DFT results

RPBE run on calcite-type BFeO3 (space group R-3c) (remark: the highest of several in any direction) finished: LO phonon at Γ = 1235 cm⁻¹